compound  space group  method  calculated minimum direct band gap [eV]
Cu4InGa3O8  P-3m1  PBE+U  1.809
monoclinic cadmium hafnate  C2/m  HSEsol  4.413